crystal  space group  system  theory  isotropic ¹⁷O hyperfine coupling a [MHz]  axial ¹⁷O hyperfine coupling b (A∥ = a + 2b) [MHz]  quadrupole coupling eQVzz/h of ¹⁷O [MHz]  net spin on the atom (in its Voronoi cell) [electrons]
monoclinic HfO2  P21/c  Rh on Hf's site, charge -2, spin 1/2, about C1 symmetry, nucleus: O with 2 Hf at 1.99 to 2.09 Å and 1 Rh at 2.02 Å, 2.02 Å from the atom with the most spin  PBEsol on HSE06 geometries  -3.32  -0.78  -3.56  0.001